Calculated properties

With transition-state theory on r2SCAN+rVV10, we obtain for the reaction O-[C10H23Si]* + Hf(NMe2)4 → O-Hf(NMe2)3* + [C10H23Si]NMe2 (Hf(NMe2)4 = tetrakis(dimethylamido)hafnium) at a full inhibitor layer of (dimethylamino)dimethyl(octyl)silane (bound by SiMe2(nOct)(NMe2) + H* → SiC10H23* + C2H7N; 2.8 per nm²) on amorphous SiO$_{2}$ with 4.1 OH per 100 Å² of surface (1.45 nm² supercell, gas pressure 10 Pa) (remark: not checked against measurements; one patch of a glass that a learned potential made; the slab has a lower form; with estimated vibrations) a log10 of the forward prefactor in s⁻¹ at 250 °C, with the adsorbed state as the initial state of 9.9 and a lg(k/s⁻¹) for the reaction starting from the adsorbed state, 250 °C of -17.8. Calculations on the reaction MoO2Cl2 → MoOCl2* + O* at a full inhibitor layer of butanethiol (bound by BuSH → C4H9S* + ½ H2; 6.5 per nm²) on clean NiAl(110) (0.92 nm² supercell, gas pressure 10 Pa) with transition-state theory on r2SCAN+rVV10 (remark: not checked against measurements; from a constrained structure, not a true saddle; includes a rearrangement of the surface; the inhibitors move aside, over an unknown barrier; the top may be a constrained point on the way into the layer; with estimated vibrations) yield a log10 of the forward prefactor in s⁻¹ at 400 °C, with the adsorbed state as the initial state of 12.2 and a lg(k/s⁻¹) for the reaction starting from the adsorbed state, 400 °C of 0.6. With transition-state theory on r2SCAN+rVV10, we obtain for the reaction [C6H5N]H* + LaCp3 → [C6H5N]La(C5H5)2* + CpH (LaCp3 = tris(cyclopentadienyl)lanthanum) at a full inhibitor layer of aniline (bound by aniline → C6H6N* + ½ H2; 4.5 per nm²), less one molecule per cell, on clean TiN(100) (1.78 nm² supercell, gas pressure 10 Pa) (remark: not checked against measurements; from a constrained structure, not a true saddle; with estimated vibrations) a log10 of the forward prefactor in s⁻¹ at 250 °C, with the adsorbed state as the initial state of 12.7 and a lg(k/s⁻¹) for the reaction starting from the adsorbed state, 250 °C of -14.5. With transition-state theory on r2SCAN+rVV10, we obtain for the reaction Ru(chd)(CO)2* + H2 → Ru(chd)(CO)(H2)* + CO on amorphous Al$_{2}$O$_{3}$ with 7.2 OH per nm² on which Ru(chd)(CO)$_{3}$ has adsorbed as Ru(chd)(CO)$_{2}$* with release of CO (1.11 nm² supercell, gas pressure 10 Pa) (remark: not checked against measurements; one patch of a glass that a learned potential made; the ligand could probably leave far faster unaided; the slab has a lower form) a log10 of the forward prefactor in s⁻¹ at 250 °C, with the adsorbed state as the initial state of 13.4 and a lg(k/s⁻¹) for the reaction starting from the adsorbed state, 250 °C of -4.6. With transition-state theory on r2SCAN+rVV10, we obtain for the reaction [C8H18O3P]H* + Hf(NMe2)4 → [C8H18O3P]Hf(NMe2)3* + HNMe2 (Hf(NMe2)4 = tetrakis(dimethylamido)hafnium) at a full inhibitor layer of octylphosphonic acid (bound by OctPO3H2 → PC8H18O3* + ½ H2; 5.7 per nm²) on clean Ru(0001) surface (1.57 nm² supercell, gas pressure 10 Pa) (remark: not checked against measurements; a lower path may exist; an inhibitor lifts off the surface, over an unknown barrier; from a constrained structure, not a true saddle; with estimated vibrations) a log10 of the forward prefactor in s⁻¹ at 250 °C, with the adsorbed state as the initial state of 8.6 and a lg(k/s⁻¹) for the reaction starting from the adsorbed state, 250 °C of -77.4. Calculations on the reaction [C6H6N]* + TiBr4 → Br* + [C6H6N]TiBr3 at a full inhibitor layer of aniline (bound by aniline → C6H6N* + ½ H2; 5.4 per nm²) on bare Cu(111) (1.48 nm² cell, gas at 10 Pa) with transition-state theory on r2SCAN+rVV10 (remark: not checked against measurements; a lower path may exist; from a constrained structure, not a true saddle; with estimated vibrations) yield a log10 of the forward prefactor in s⁻¹ at 400 °C, with the adsorbed state as the initial state of 12.7 and a lg(k/s⁻¹) for the reaction starting from the adsorbed state, 400 °C of -32.8. With transition-state theory on r2SCAN+rVV10, we obtain for the reaction [C6H6N]* + HfCl4 → Cl* + [C6H6N]HfCl3 at a full inhibitor layer of aniline (bound by aniline + OH* → C6H6N* + H2O; 3.3 per nm²), less one molecule per cell, on hydroxylated hexagonal La$_{2}$O$_{3}$(0001) slab with a surface OH concentration of 10.0 nm⁻² (1.20 nm² supercell, gas pressure 10 Pa) (remark: not checked against measurements; from a constrained structure, not a true saddle; the constraint may raise the top; the products lie above the transition state; the slab has a lower form; the surface has many forms, and lower ones may exist; with estimated vibrations) a log10 of the forward prefactor in s⁻¹ at 250 °C, with the adsorbed state as the initial state of 13.1 and a lg(k/s⁻¹) for the reaction starting from the adsorbed state, 250 °C of 7.3. With transition-state theory on r2SCAN+rVV10, we obtain for the reaction [C4H9S]* + Hf(MeCp)2Me(OMe) → Me* + [C4H9S]Hf(MeCp)2(OMe) (Hf(MeCp)2Me(OMe) = methoxo(methyl)bis(methylcyclopentadienyl)hafnium) at a full inhibitor layer of butanethiol (bound by BuSH → C4H9S* + ½ H2; 6.1 per nm²) on bare W(110) (1.48 nm² cell, gas at 10 Pa) (remark: not checked against measurements; an inhibitor lifts off the surface, over an unknown barrier; from a constrained structure, not a true saddle; with estimated vibrations) a log10 of the forward prefactor in s⁻¹ at 250 °C, with the adsorbed state as the initial state of 9.7 and a lg(k/s⁻¹) for the reaction starting from the adsorbed state, 250 °C of -72.7. Calculations on the reaction [C4H12O3Si]* + Mo(CO)6 → [C4H12O3Si]Mo(CO)5* + CO at a full inhibitor layer of butyltrihydroxysilane (bound by Si(nBu)(OH)3 → SiC4H11O3* + ½ H2; 5.2 per nm²), less one molecule per cell, on bare Mo(110) (1.54 nm² cell, gas at 10 Pa) with transition-state theory on r2SCAN+rVV10 (remark: not checked against measurements; from a constrained structure, not a true saddle; the reference layer relaxed to a lower form; with estimated vibrations) yield a log10 of the forward prefactor in s⁻¹ at 250 °C, with the adsorbed state as the initial state of 9.0 and a lg(k/s⁻¹) for the reaction starting from the adsorbed state, 250 °C of -36.7. Calculations on the reaction N-H* + Hf(MeCp)2Me(OMe) → N-Hf(MeCp)2Me* + MeOH (Hf(MeCp)2Me(OMe) = methoxo(methyl)bis(methylcyclopentadienyl)hafnium) on amorphous Si2N2O with 1.7 NH2, 3.4 OH and 3.4 NH per nm² (1.18 nm² cell, gas at 10 Pa) with transition-state theory on r2SCAN+rVV10 (remark: this method missed its lab check on sticking probabilities; its edge-sharing tetrahedra may be unusually reactive; one patch of a glass that a learned potential made; the slab has a lower form; with estimated vibrations) yield a log10 of the forward prefactor in s⁻¹ at 250 °C, with the adsorbed state as the initial state of 11.1 and a lg(k/s⁻¹) for the reaction starting from the adsorbed state, 250 °C of -0.6. With transition-state theory on r2SCAN+rVV10, we obtain for the reaction Ru(C5H5)(CO)2* + H2 → RuH(CO)2* + CpH on a-TiO$_{2}$ with 4.1 OH nm⁻², bearing O-Ru(C$_{5}$H$_{5}$)(CO)$_{2}$* from O-H* + CpRu(CO)2Et → O-Ru(C$_{5}$H$_{5}$)(CO)$_{2}$* + C$_{2}$H$_{6}$ (1.46 nm² supercell, gas pressure 10 Pa) (remark: not checked against measurements; one patch of a glass that a learned potential made; with estimated vibrations) a log10 of the forward prefactor in s⁻¹ at 250 °C, with the adsorbed state as the initial state of 11.7 and a lg(k/s⁻¹) for the reaction starting from the adsorbed state, 250 °C of -9.7. Calculations on the reaction [C6H6N]* + GaMe3 → Me* + [C6H6N]GaMe2 (GaMe3 = trimethylgallium) at a full inhibitor layer of aniline (bound by aniline + OH* → C6H6N* + H2O; 4.2 per nm²) on amorphous HfO$_{2}$ with 6.7 OH per 100 Å² of surface (1.19 nm² supercell, gas pressure 10 Pa) with transition-state theory on r2SCAN+rVV10 (remark: not checked against measurements; from a constrained structure, not a true saddle; one patch of a glass that a learned potential made; with estimated vibrations) yield a log10 of the forward prefactor in s⁻¹ at 250 °C, with the adsorbed state as the initial state of 8.0 and a lg(k/s⁻¹) for the reaction starting from the adsorbed state, 250 °C of -8.3. Calculations on the reaction O-H* + Hf(NMe2)4 → O-Hf(NMe2)3* + HNMe2 (Hf(NMe2)4 = tetrakis(dimethylamido)hafnium) at a full inhibitor layer of acetic acid (bound by AcOH + OH* → C2H3O2* + H2O; 4.1 per nm²), less one molecule per cell, on amorphous MoO$_{3}$ with 4.1 OH/nm² (model of the native oxide on Mo) (1.46 nm² supercell, gas pressure 10 Pa) with transition-state theory on r2SCAN+rVV10 (remark: not checked against measurements; a structure isn't fully relaxed; from a constrained structure, not a true saddle; its electronic state is in doubt; one patch of a glass that a learned potential made; the reference layer relaxed to a lower form; the true top may be higher; with estimated vibrations) yield a log10 of the forward prefactor in s⁻¹ at 250 °C, with the adsorbed state as the initial state of 13.1. Calculations on the reaction MoO2Cl2 → MoOCl2* + O* at a full inhibitor layer of butanethiol (bound by BuSH → C4H9S* + ½ H2; 7.0 per nm²), less one molecule per cell, on bare Rh(111) (0.99 nm² cell, gas at 10 Pa) with transition-state theory on r2SCAN+rVV10 (remark: not checked against measurements; an unconfirmed saddle; r2SCAN+rVV10's magnetism here may be an artefact; the reference layer relaxed to a lower form; with estimated vibrations) yield a log10 of the forward prefactor in s⁻¹ at 400 °C, with the adsorbed state as the initial state of 12.6 and a lg(k/s⁻¹) for the reaction starting from the adsorbed state, 400 °C of 1.1. Calculations on the reaction Ru(tmm)(CO)3 → Ru(tmm)(CO)2* + CO (Ru(tmm)(CO)3 = tricarbonyl(trimethylenemethane)ruthenium) at a full inhibitor layer of butanethiol (bound by BuSH + OH* → C4H9S* + H2O; 5.7 per nm²), less one molecule per cell, on OH-covered wurtzite CoO(0001) (5.7 bridging OH/nm²) as a model for the native oxide on Co (1.40 nm² supercell, gas pressure 10 Pa) with transition-state theory on r2SCAN+rVV10 (remark: not checked against measurements; a higher saddle may lie on the way; with estimated vibrations) yield a log10 of the forward prefactor in s⁻¹ at 250 °C, with the adsorbed state as the initial state of 13.0 and a lg(k/s⁻¹) for the reaction starting from the adsorbed state, 250 °C of -17.2. Calculations on the reaction RuCp2 → Ru(C5H5)* + C5H5* (RuCp2 = bis(cyclopentadienyl)ruthenium) on hydroxylated wurtzite ZnO(0001), with 5.6 bridging OH per nm² (1.08 nm² cell, gas at 10 Pa) with transition-state theory on r2SCAN+rVV10 (remark: this method missed its lab check on sticking probabilities; from a constrained structure, not a true saddle; the polar slab has an unscreened field; with estimated vibrations) yield a log10 of the forward prefactor in s⁻¹ at 250 °C, with the adsorbed state as the initial state of 11.5 and a lg(k/s⁻¹) for the reaction starting from the adsorbed state, 250 °C of -2.3. With transition-state theory on r2SCAN+rVV10, we obtain for the reaction Si-H* + HfCp(NMe2)3 → Si-Hf(C5H5)(NMe2)2* + HNMe2 (HfCp(NMe2)3 = (cyclopentadienyl)tris(dimethylamido)hafnium) on Si0.5Ge0.5(100)-(2×1), with one H on each dimer atom (1.22 nm² cell, gas at 10 Pa) (remark: this method missed its lab check on sticking probabilities; one random arrangement of the alloy; with estimated vibrations) a log10 of the forward prefactor in s⁻¹ at 250 °C, with the adsorbed state as the initial state of 12.7 and a lg(k/s⁻¹) for the reaction starting from the adsorbed state, 250 °C of 7.3. Calculations on the reaction MoCl5 → MoCl4* + Cl* at a full inhibitor layer of butylphosphonic acid (bound by BuPO3H2 → PC4H10O3* + ½ H2; 5.2 per nm²) on bare cubic TaN(100), distorted (1.54 nm² cell, gas at 10 Pa) with transition-state theory on r2SCAN+rVV10 (remark: not checked against measurements; a structure isn't fully relaxed; each molecule is taken to wait as the bound ion; from a constrained structure, not a true saddle; its electronic state is in doubt; the adsorbed precursor is ionized, so this holds only at about one per cell; the ideal slab's distortion is peculiar to this cell; with estimated vibrations) yield a log10 of the forward prefactor in s⁻¹ at 400 °C, with the adsorbed state as the initial state of 10.4 and a lg(k/s⁻¹) for the reaction starting from the adsorbed state, 400 °C of -30.1. With transition-state theory on r2SCAN+rVV10, we obtain for the reaction Si-H* + Ru(tmm)(CO)3 → Si-Ru(CO)3(tmm·H)* (Ru(tmm)(CO)3 = tricarbonyl(trimethylenemethane)ruthenium) on NH$_{2}$/H-terminated Si(100)-(2×1) (one of each per dimer, all NH$_{2}$ on the same side of the dimer row) (1.18 nm² supercell, gas pressure 10 Pa) (remark: this method missed its lab check on sticking probabilities; from a constrained structure, not a true saddle; with estimated vibrations) a log10 of the forward prefactor in s⁻¹ at 250 °C, with the adsorbed state as the initial state of 11.8 and a lg(k/s⁻¹) for the reaction starting from the adsorbed state, 250 °C of -4.3. Calculations on the reaction Mo(CO)2(NO)* + H2 → MoH(CO)2(NO)* + H* (with that H on an atom that held the fragment) on β-Si3N4(0001) with 6.0 OH and 6.0 NH per nm², carrying the product of O-H* + Mo(MeCp)(CO)2(NO) → O-Mo(CO)2(NO)* + MeCpH (1.50 nm² supercell, gas pressure 10 Pa) with transition-state theory on r2SCAN+rVV10 (remark: not checked against measurements; the precursor's own reaction is doubtful; the slab has a lower form; with estimated vibrations) yield a log10 of the forward prefactor in s⁻¹ at 250 °C, with the adsorbed state as the initial state of 14.2 and a lg(k/s⁻¹) for the reaction starting from the adsorbed state, 250 °C of 2.6. Calculations on the reaction Ge-H* + MoCl5 → Ge-Cl* + MoHCl4 on Ge(100)-(2×1):H with one H per dimer atom (1.28 nm² supercell, gas pressure 10 Pa) with transition-state theory on r2SCAN+rVV10 (remark: this method missed its lab check on sticking probabilities; a lower path may exist; an electron probably moves on adsorption; with estimated vibrations) yield a log10 of the forward prefactor in s⁻¹ at 250 °C, with the adsorbed state as the initial state of 12.2 and a lg(k/s⁻¹) for the reaction starting from the adsorbed state, 250 °C of 5.8. With transition-state theory on r2SCAN+rVV10, we obtain for the reaction Ru(EtCp)* + H2 → RuH(EtCp)* + H* (with that H on an atom that held the fragment) on Cu2O(100) with 5.6 bridging OH per nm² (a model of copper's native oxide), carrying the product of O-H* + Ru(EtCp)(NC4H4) → O-Ru(EtCp)* + pyrrole (1.43 nm² supercell, gas pressure 10 Pa) (remark: not checked against measurements; a lower path may exist; the precursor's own reaction is doubtful; with estimated vibrations) a log10 of the forward prefactor in s⁻¹ at 250 °C, with the adsorbed state as the initial state of 11.0 and a lg(k/s⁻¹) for the reaction starting from the adsorbed state, 250 °C of 1.8. With transition-state theory on r2SCAN+rVV10, we obtain for the reaction Si(nPr)(OMe)3 → Si(nPr)(OMe)2* + OMe* (Si(nPr)(OMe)3 = trimethoxy(propyl)silane) on clean Co(0001) surface (1.47 nm² supercell, gas pressure 10 Pa) (remark: this method missed its lab check on sticking probabilities; a higher saddle may lie on the way; a lower path may exist) a log10 of the forward prefactor in s⁻¹ at 250 °C, with the adsorbed state as the initial state of 12.2 and a lg(k/s⁻¹) for the reaction starting from the adsorbed state, 250 °C of 5.4. Calculations on the reaction hexyne → C6H10* (in which its C bonds to the surface's O; hexyne = 3-hexyne) on disordered RuO$_{2}$/Ru(0001) with 3.8 OH nm⁻², a stand-in for ruthenium's native oxide (1.57 nm² supercell, gas pressure 10 Pa) with transition-state theory on r2SCAN+rVV10 (remark: this method missed its lab check on sticking probabilities; one patch of a glass that a learned potential made; with estimated vibrations) yield a log10 of the forward prefactor in s⁻¹ at 250 °C, with the adsorbed state as the initial state of 14.0 and a lg(k/s⁻¹) for the reaction starting from the adsorbed state, 250 °C of 2.5. Calculations on the reaction Hf(MeCp)2Me(OMe) → Hf(MeCp)2Me* + OMe* (Hf(MeCp)2Me(OMe) = methoxo(methyl)bis(methylcyclopentadienyl)hafnium) on clean C54-TiSi$_{2}$(001) surface (1.57 nm² supercell, gas pressure 10 Pa) with transition-state theory on r2SCAN+rVV10 (remark: this method missed its lab check on sticking probabilities; a lower, reacted state exists; the saddle may be that of another motion; the slab has a lower form) yield a log10 of the forward prefactor in s⁻¹ at 250 °C, with the adsorbed state as the initial state of 12.6 and a lg(k/s⁻¹) for the reaction starting from the adsorbed state, 250 °C of 10.6. Calculations on the reaction Hf(NEtMe)4 → Hf(NEtMe)3* + NEtMe* (Hf(NEtMe)4 = tetrakis(ethylmethylamido)hafnium) on clean WC(0001) (W-terminated) (0.88 nm² supercell, gas pressure 10 Pa) with transition-state theory on r2SCAN+rVV10 (remark: this method missed its lab check on sticking probabilities; a lower, reacted state exists; crowded by its periodic images; with estimated vibrations) yield a log10 of the forward prefactor in s⁻¹ at 250 °C, with the adsorbed state as the initial state of 12.4 and a lg(k/s⁻¹) for the reaction starting from the adsorbed state, 250 °C of 4.6. With transition-state theory on r2SCAN+rVV10, we obtain for the reaction RuCp2 → Ru(C5H5)* + C5H5* (RuCp2 = bis(cyclopentadienyl)ruthenium) on clean Ir(111) surface (1.02 nm² supercell, gas pressure 10 Pa) (remark: this method missed its lab check on sticking probabilities; crowded by its periodic images; from a constrained structure, not a true saddle; the adsorbed molecule has a nearly broken bond; with estimated vibrations) a log10 of the forward prefactor in s⁻¹ at 250 °C, with the adsorbed state as the initial state of 13.2 and a lg(k/s⁻¹) for the reaction starting from the adsorbed state, 250 °C of -2.4.